* second intermediate in the aqueous cleavage of the Si-Si bond of Si(OSiH3)2(SiH3)-SiH3 (a cluster model of silicon under its native oxide) by HF2⁻, 3 further explicit waters, etchant at 1 mol/L, associative path; at this point: with the bond broken and a new group on the center: B3LYP-D4/C-PCM Si–Si distance to the leaving group 4.015 Å, Si-F bond length (entering group) 1.627 Å, ∠(new ligand–central atom–leaving group) 171 deg
* W2C [P-31m], H(i) diffusion: DFT-r2SCAN (remark: not checked against measurements; reaching this path from the most stable site may cost more) migration barrier for 3D diffusion without ZPE correction 0.96 eV, 3D migration energy barrier E_m with zero-point correction 1.06 eV
* clean 2×1-reconstructed Si(001) surface, band of the rock of SiH3 bonded to Si (2 modes per cell) at the reacting site after the step SiH4(g) → SiH3* + H* (at the two atoms of one dimer (bare Si and bare Si)), 2.4 nm² cell: DFT-PBEsol (remark: not checked against measurements; the product may have lower forms) out-of-plane IR intensity per cell 0.9 km/mol
* aqueous conversion of [Mg(HPO4)(H2O)5] (octahedral, singlet, ligand bound by 1 phosphoryl O, protonated at phosphoryl O) to [Mg(HPO4)(H2O)4] (octahedral, singlet, ligand bound by 2 phosphoryl O, protonated at phosphoryl O), balanced by liquid water; ligand, in any protonation state: phosphate: PBE0-D3(BJ)/SMD//B3LYP-D4 with no outer waters (remark: not checked against measurements) change in standard Gibbs free energy at 25 °C 11.7 kJ mol⁻¹
* O-centered Al₂O dangling bond near the monolayer MoS2–amorphous Al2O3 interface after H addition, 1.8 Å into the amorphous Al2O3 from interface 1: HSE06+D3(BJ) (remark: one site in one model; a lower structure may be missing; not checked against measurements) hydrogen binding energy (positive when bound, relative to the free atom) for a charge-conserving reaction at q = 0 5.40 eV, binding energy (positive if bound) relative to a free H atom (Fermi level at the VBM of monolayer MoS2) 5.40 eV, binding energy (positive if bound) relative to a free H atom (Fermi level at mid-gap of monolayer MoS2) 4.39 eV, binding energy (positive if bound) relative to a free H atom (Fermi level at the CBM of monolayer MoS2) 3.33 eV
* the gas-phase dissociative ionization e⁻ + GeCp(OH) → Ge(OH) + Cp⁺ + 2 e⁻: B2GP-PLYP-D3(BJ)//ωB97X-D3(BJ) (remark: not checked against measurements) 0 K thermochemical limit for the reaction 11.11 eV
* CH3NHC* → CH3NC* + H* step on the Ni-terminated δ-Ni2Si(100) slab (axes b < a < c): optB88-vdW//rev-vdW-DF2 (remark: not checked against measurements) reaction energy at infinite separation of the adsorbed species -0.29 eV
* gaseous GeCl2(NMe3), name: dichloro(trimethylamine)germanium: binary-encounter-Bethe (BEB) theory on Hartree-Fock orbitals with an ωB97M-V threshold (remark: not checked against measurements) total electron-impact ionization cross section Q_ion(70 eV) 19.8 Å², total electron-impact ionization cross section Q_ion(100 eV) 19.0 Å², total electron-impact ionization cross section Q_ion(200 eV) 14.8 Å², total electron-impact ionization cross section Q_ion(500 eV) 8.54 Å², total electron-impact ionization cross section Q_ion(1000 eV) 5.14 Å²
* amorphous In-Ga-Zn oxide (In:Ga:Zn = 1:3:2), O atom (bonded to 1 In and 3 Zn; 2.85 Å from the defect) at an O vacancy (charge +2; the missing O was bonded to 1 In, 1 Ga and 1 Zn; nearest metals In at 2.4 Å, Zn at 2.4 Å, Ga at 3.2 Å, Ga at 3.3 Å and In at 3.4 Å): DFT-r2SCAN (remark: such values missed their lab check; a learned potential made the glass; includes a lasting rearrangement of the glass; the sign means little, as η is near 1) ¹⁷O C_Q -1.75 MHz, asymmetry η_Q of the quadrupole coupling tensor 0.94
* gas-phase reaction BiCl2(SH) → BiCl2 + SH: CCSD(T)//PBE0-D3(BJ) (remark: not checked against measurements) BDE_298 220.8 kJ mol⁻¹
* W [Im-3m], Sn(W): PBEsol + defect scattering theory (remark: spin-orbit coupling would change it) dρ_0/dc (c → 0) 7.96 μΩ cm per at.%
* aqueous [Mn(OH)(H2O)5]²⁺ ion, octahedral, quintet: ωB97M-V/SMD//B3LYP-D4 with 12 explicit outer waters (remark: a structure keeps a stray imaginary mode) average total charge on the outer waters (IAO analysis) 0.65 e
* amorphous InGaZnO4 with an OH coverage of 6.9 nm⁻², etch step *In + *OH + HF(g) + HF(g) → *In-F + HF(g) + H2O(g) (HF turning OH into H2O, with a second HF as the proton's relay, with its F going to In), 1.16 nm² cell: RPBE//r2SCAN+rVV10 (remark: not checked against measurements; one patch of a glass that a learned potential made; the surface is metastable, as it has a lower form) E_ads of both molecules together before reaction (negative if bound) -1.08 eV, net reaction energy including product desorption, relative to the separated reactants -0.63 eV, energy of reaction from the isolated reactants to the adsorbed products, without desorption -1.44 eV, total desorption energy of both gaseous products 0.82 eV
* pre-reaction complex of the gas-phase oxidative addition RhCl(PF3)2 + CH3OH → RhH(CH3O)Cl(PF3)2, singlet: ωB97M-V//ωB97X-D3(BJ) (remark: not checked against measurements) enthalpy relative to the separated reactants at 298 K -114.4 kJ mol⁻¹
* free-standing TiO2 in the rutile structure (P42/mnm, (101) slab, thickness = 6 cation layers), bare: LDA on r2SCAN+rVV10 geometries (remark: not checked against measurements; these methods wrongly put other TiO2 phases below rutile) excess energy over the rutile-type (P42/mnm) bulk crystal 354.5 meV per cation
* CO adsorbed on Si-terminated NbSi2(10-12): detailed balance with unit sticking on optB88-vdW//rev-vdW-DF2 (remark: the same calculation in rev-vdW-DF2 missed its lab check on binding energies) log₁₀ of the desorption rate coefficient in s⁻¹ at 200 °C 1.7, log₁₀ of the desorption rate coefficient in s⁻¹ at 300 °C 4.1, log₁₀ of the desorption rate coefficient in s⁻¹ at 400 °C 5.8
* a regular Si-Si bond near the interface of Si4O5N2 on Si(001), 1.0 Å into the Si from interface 1, total charge +1, reaction: among the atoms of Si-H-Si, a step that breaks Si-H and Si-H and forms Si-Si and O-H: HISS (remark: one path at one site in one model; a more direct path may be much lower; the products have a lower arrangement; not checked against measurements) E_a,rev 0.85 eV
* the gas-phase dissociation Mo(NtBu)2Cl⁻ → Mo(NtBu)Cl⁻ + NtBu: ωB97M-V//ωB97X-D3(BJ) (remark: not checked against measurements; far from the other functionals) dissociation energy at 0 K 4.67 eV
* amorphous oxide of Ga and Zn in the atomic ratio 1:1, Zn atom (neighbours O at 1.92, 1.98, 1.99 and 2.05 Å; H at 1.79 Å; nearest metal Ga at 2.96 Å; 1.79 Å from the defect) at interstitial H (charge 0; as H on metal; nearest metals Zn at 1.8 Å, Zn at 1.9 Å, Zn at 2.2 Å, Zn at 2.6 Å and Zn at 2.8 Å): HSE06 on r2SCAN geometries (remark: a learned potential made the glass; the structure isn't a minimum in HSE06; this form is never the stable one in HSE06) s-channel spin population in the atom's projector augmented-wave sphere -0.009 electrons, α minus β p-electron population in the atom's PAW sphere 0.001 electrons, local d spin magnetization in the PAW sphere 0.072 electrons
* amorphous mixed oxide of indium, gallium and zinc in the atomic proportions 10:1:1, O atom (bonded to 4 In; to 3 In without the defect; 3.62 Å from the defect) at interstitial H (charge -1; as a hydroxyl; nearest metals In at 2.6 Å, Ga at 2.6 Å, Ga at 2.8 Å, In at 2.8 Å and In at 3.1 Å): DFT-r2SCAN (remark: not checked against measurements; a learned potential made the glass; it may ionize in a larger cell; metals trap two of the electrons, and in HSE06 such forms are almost never as stable as charge +1; includes a lasting rearrangement of the glass; without the cell's charged background, about 0.2 eV higher per unit of positive charge; with the core hole its sign may differ) initial-state O 1s core-level shift (CLS) from the mean O binding energy in the defect-free film -0.06 eV, initial-state O 1s core-level binding energy shift relative to the same atom in the defect-free structure 0.02 eV
* gas-phase reaction Ti(OtBu)4 + H2S → Ti(OtBu)3(SH) + tBuOH: transition-state theory on r2SCAN-D4//PBE0-D3(BJ) (remark: not checked against measurements; the saddle lies below the separated products; the barrier from the reactants' complex may be much higher) log10 of the pseudo-first-order rate constant in s⁻¹ at 100 Pa of co-reactant and 200 °C -1.3, log10 of the pseudo-first-order rate constant in s⁻¹ at 100 Pa of co-reactant and 300 °C -0.8, log10 of the pseudo-first-order rate constant in s⁻¹ at 100 Pa of co-reactant and 400 °C -0.4
* intermediate in the aqueous cleavage of the Sn-O bond of Sn(CH3)(OH)2-OSn(OH)2CH3 (a cluster model of a tin-oxo resist) by HCl, 3 further explicit waters, etchant at 1 mol/L, its parts already together, a path on which the metal first binds the new group; at this point: with the bond whole and a new group other than water on the metal: B3LYP-D4/C-PCM length of the Sn–O bond to the leaving group 2.219 Å, Sn-Cl bond length (entering group) 2.519 Å, ∠(new ligand–central atom–leaving group) 168 deg
* polar o-Hf0.5Zr0.5O2 co-doped on the cation sublattice with Sc (3.12%) and P (3.12%), stress-free, one quasi-random Hf15Zr15ScPO64 cell: DFT-HSE06 one third of the trace of the static dielectric tensor at fixed strain 23.3, static relative permittivity ε_r along the long axis a at constant strain 19.8, low-frequency dielectric constant along [010], clamped cell 24.2, static dielectric constant along the polar c axis at fixed strain 25.8
* isolated neutral Cd–Cs atom pair, lowest electronic state found, relative to the separate atoms: scalar-relativistic Hartree-Fock (remark: not checked against measurements) pair interaction energy at an interatomic distance of 1.4 Å 61.84 eV, pair interaction energy at an interatomic distance of 1.5 Å 43.78 eV, pair interaction energy at an interatomic distance of 1.6 Å 31.55 eV, pair interaction energy at an interatomic distance of 1.8 Å 17.17 eV, pair interaction energy at an interatomic distance of 2 Å 9.930 eV, pair interaction energy at an interatomic distance of 2.2 Å 6.068 eV
* Ni6 cluster adsorbed on the bare TiN(111) surface with Ti termination, lowest form found, unreacted with the surface: DFT-PBEsol (remark: the same calculation in r2SCAN+rVV10 missed its lab check; the program warned about an electronic state; the slab's magnetism may be an artefact) binding energy per atom relative to isolated adatoms (positive = bound) 0.38 eV
* amorphous Si3N4 with 4.3 NH2 and 4.3 NH per 100 Å² of surface, reaction N-H* + MoCl5 → N-MoCl4* + HCl at a full inhibitor layer of 2,2,6,6-tetramethyl-3,5-heptanedione (enol) (bound by Hthd + NH2* → C11H19O2* + NH3; 1.7 per nm²), 1.16 nm² cell, gas at 10 Pa: transition-state theory on rev-vdW-DF2//r2SCAN+rVV10 (remark: not checked against measurements; a higher saddle may lie on the way; from a constrained structure, not a true saddle; its edge-sharing tetrahedra may be unusually reactive; one patch of a glass that a learned potential made; the slab has a lower form; with estimated vibrations) log10 of the probability of reaction per gas-surface collision at 400 °C -15.3
* clean Ir(111), reaction MoO2Cl2 → MoOCl2* + O* (dissociative adsorption), 1.02 nm² cell: r2SCAN+rVV10 (remark: not checked against measurements) E_ads of the unreacted molecule (negative = bound) -1.53 eV, reaction energy from separated reactants to product -1.53 eV, energy change from the separated reactants to the product, at the best site located -1.64 eV
* CHC* dissociation to C2* + H* on CO/Ru(0001) with 7.9 CO species/nm², 1.02 nm² cell: harmonic transition-state theory on rev-vdW-DF2 (remark: this method missed its lab check on clean surfaces' barriers) lg(k_fwd/s⁻¹) at 200 °C -2.7, lg(k_fwd/s⁻¹) at 300 °C 0.1, lg(k_fwd/s⁻¹) at 400 °C 2.1, log10 of the backward rate constant in site⁻¹ s⁻¹ at 300 °C and unit coverages 5.5
* Ru substitutional at the S site of freestanding single-layer 2H-MoS2: DFT-HSE06 (remark: a charge is only barely stable) most stable charge state for E_F at midgap 0.00 e, maximum stable charge state 1 e, stable charge state, min. -1 e
* Mo((CH3)3CN)2(N(CH3)2)2 adsorbed on Mo(111): rev-vdW-DF2 (remark: some starts fell apart, so it may be short-lived) shortest bond from adsorbate Mo to surface Mo 2.70 Å, shortest N-Mo distance (adsorbate N, surface Mo) 2.09 Å, shortest C-Mo distance (adsorbate C, surface Mo) 2.46 Å, shortest H-Mo distance (adsorbate H, surface Mo) 2.07 Å, maximum C–C bond distance in the adsorbate 1.55 Å, longest Mo-N bond length in the adsorbate 2.42 Å
* adsorbed (CH3)2NNH2 on ε-TaN(10-11) (N termination): detailed balance with unit sticking on r2SCAN+rVV10//rev-vdW-DF2 (remark: the same calculation in rev-vdW-DF2 missed its lab check on binding energies) log₁₀ of the desorption rate coefficient in s⁻¹ at 200 °C -5.5, log₁₀ of the desorption rate coefficient in s⁻¹ at 300 °C -1.5, log₁₀ of the desorption rate coefficient in s⁻¹ at 400 °C 1.3
* C substituting for Si at the Σ3 (111)[1-10] symmetric tilt boundary in fluorite NiSi2, one solute atom per 0.88 nm²: RPBE (remark: not checked against measurements) energy of the solute at its most stable segregation site minus that on a substitutional site in bulk NiSi2 -0.18 eV